Zn15PdO16 (P1); r²SCAN; bulk modulus 143 GPa
IrSbS (Pca21); r2SCAN+rVV10; bulk modulus 160 GPa
Sr3TiVO7 (I4mm); r2SCAN+U; bulk modulus 149 GPa
rocksalt calcium polonide; r²SCAN; bulk modulus 35 GPa